{"compound": "AuK₂P", "space_group": "Cmcm", "system": "at 300 K", "method": "r2SCAN+rVV10", "frequency at 50% cumulative lattice thermal conductivity [cm⁻¹]": 35, "frequency at 90% cumulative lattice thermal conductivity [cm⁻¹]": 125}